{"compound": "KNaAl2Te4", "space_group": "I-4", "method": "HSE06", "calculated Eg [eV]": 2.86}
{"compound": "CaHgBi", "space_group": "P6_3mc", "method": "r2SCAN", "calculated Eg [eV]": 0.00}
{"compound": "Cu3S2", "space_group": "F-43m", "method": "r2SCAN", "calculated Eg [eV]": 0.00}
{"compound": "KMgAs", "space_group": "P4/nmm", "method": "PBE", "calculated Eg [eV]": 1.13}